{"formula": "bare 4H-SiC(11-20)", "case": "C atom (in C2H5S; bonded to 3 H and C) of reacted EtSH (split into C2H5S (on Si) and H (on C)), coverage 0.93 per nm²", "xc": "PBEsol ΔSCF on r2SCAN+rVV10 geometries", "remark": "not checked against measurements; other products may be lower", "ΔE_B(C 1s) relative to C bonded to 3 H and C in C2H5SH(g) [eV]": -1.07}
{"formula": "(101̄0) face of AlN whose topmost Al atoms each carry one NH₂ and whose topmost N atoms each carry one H", "case": "band of the symmetric N-H stretch of hydrogen-bonded NH2 bonded to Al (2 modes per cell) at the reacting site after the step N-H* + N-Hf(NH2)3* → (N)2Hf(NH2)2* + NH3 (earlier: HfCl4 binds at N-H and loses Cl as HCl, then NH3 replaces the grafted group's Cl with NH2, releasing HCl (three times)), 0.9 nm² surface cell", "xc": "r2SCAN+rVV10", "remark": "the product may have lower forms", "mean length of the bonds involved in the stretch [Å]": 1.014, "Cartesian interatomic force constant along the bond [eV/Å²]": 40.5, "length of the H···N hydrogen bond [Å]": 2.18}
{"formula": "MoF₅* on Zn-precovered Mo(110), 14.3 Zn nm⁻²", "case": "supercell area of 1.12 nm²", "xc": "rev-vdW-DF2", "net Bader charge of the adsorbate [e]": -1.39, "ΔΦ_ads [eV]": 0.74, "highest unscaled harmonic adsorbate frequency ω_max [cm⁻¹]": 649}
{"formula": "amorphous indium gallium zinc oxide with an atomic ratio of In:Ga:Zn = 10:1:1", "case": "In atom (bonded to 6 O at 2.13 to 2.42 Å), defect-free quenched configuration #6", "xc": "LAK on r2SCAN geometries", "remark": "such values missed their lab check, which had only other elements; a learned potential made the glass", "¹¹⁵In quadrupolar coupling constant C_Q [MHz]": -177}
{"formula": "V_O plus 2 N replacing 2 neighboring O, near the a-HfO₂/a-In₂O₃ heterointerface", "case": "0.0 angstroms inside the HfO₂ (amorphous) from interface 1", "xc": "r2SCAN meta-GGA", "remark": "one site in one model; one charge is only metastable; involves a charge at which two N have bonded as N2 or its anion; includes a wider rearrangement of the stack; an unsure charge correction; its depth differs with its charge; the same calculation in HSE06 missed its lab check", "+5/+4 trap level above the valence band edge of amorphous In₂O₃ [eV]": 1.52}
{"formula": "first transition state in the aqueous oxidation of the Si-H bond of SiH(SiH3)2-H (a cluster model of silicon) by H2O2", "case": "6 further explicit waters, etchant at 1 mol/L, multistep oxidation; at this point: Si-O forms", "xc": "ωB97M-V/SMD//B3LYP-D4", "Wiberg bond order between the central Si and the leaving H": 0.84, "partial charge on the central Si from IAO population analysis [e]": 0.29, "leaving-hydrogen IAO charge [e]": -0.23, "Si-O Wiberg bond order (forming bond)": 0.19}
{"formula": "a-In-Zn-O (cation ratio In:Zn = 5:1)", "case": "O atom (bonded to 3 In and 1 Zn; 3.72 Å from the defect) at an O vacancy with one H 2.8 Å away (charge -1; as H on metal; the missing O was bonded to 3 In; the metals nearest to the vacant site are In at 1.5 Å, In at 1.9 Å, In at 2.3 Å, In at 2.8 Å and In at 3.4 Å)", "xc": "r2SCAN meta-GGA", "remark": "not checked against measurements; a learned potential made the glass; metals trap two of the electrons, and in HSE06 such forms are almost never as stable as charge +1; without the cell's charged background, about 0.2 eV higher per unit of positive charge; with the core hole its sign may differ", "initial-state ΔBE(O 1s) vs. the O mean in the defect-free film [eV]": -0.10, "defect-induced initial-state shift in the O 1s binding energy of the same atom [eV]": 0.18}
{"formula": "clean Ge(100)-p(2×2) surface with asymmetric dimers", "case": "C atom (bonded to H and 2 C, and to Ge of the surface) of intact adsorbed pyrrole, surface coverage 0.78 nm⁻²", "xc": "PBEsol ΔSCF on r2SCAN+rVV10 geometries", "remark": "not checked against measurements", "core-level C 1s binding-energy shift (relative to C bonded to H and 2 C in gaseous pyrrole) [eV]": -0.16}
{"formula": "surface decomposition of CH₃O* to CH₃* + O* on the Al termination of Ni₂Al₃(101̄1)", "xc": "RPBE//rev-vdW-DF2", "remark": "not checked against measurements", "reaction energy E_rxn, non-interacting separate adsorbates [eV]": -1.45}
{"formula": "oxidation of the Si–Ge bond in the SiGe cluster model Si(OH)₃-Ge(SiH₃)₃ by HO₂⁻ in water", "case": "with 3 extra water molecules treated explicitly, 1 mol L⁻¹ etchant, oxidation via a multistep mechanism", "xc": "LC-ωPBE-D3(BJ)/SMD//B3LYP-D4", "remark": "this method missed its lab check; another path, with a much lower barrier, may be taken instead; ωB97M-V's barriers for Ge and SiGe are far above those from measured etch rates", "activation free energy at 25 °C (largest rise from the reactants or any earlier minimum) [kJ/mol]": 60.9, "log10(k_Eyring/s⁻¹) per bond at 25 °C with 1 mol/L etchant": 2.1}
{"formula": "reaction RuCl₄(g) + 7/6 Al(CH₃)₃(g) → RuAl(s) + 1/6 AlCl₃(g) + 7/2 CH₃Cl(g)", "xc": "ωB97M(2) with measured sublimation enthalpies and rev-vdW-DF2's formation energy of the solid", "remark": "the same calculation in ωB97M-V missed its lab check", "Δ_rH(298 K) [eV]": -3.26}
{"formula": "uncovered (100) face of Si₀.₅Ge₀.₅, reconstructed into asymmetric dimers with primitive (2×2) periodicity", "case": "surface Si atom (bonded to 3 Ge, and to Cl of the adsorbate; 0.5 Å below the adsorbate-free surface's top heavy atom) beside reacted BCl3 (split into BCl2 (on Ge) and Cl (on Si)), surface coverage 0.82 nm⁻²", "xc": "PBEsol ΔSCF on r2SCAN+rVV10 geometries", "remark": "its lab check passed, but had no case like this; one random arrangement of the alloy; other products may be lower", "Si 2p3/2 BE (vs. E_vac of the adsorbate-free surface, one-point calibration to experiment) [eV]": 105.02, "Si 2p3/2 chemical shift referenced to the substrate's own Si 2p3/2 line [eV]": 0.73}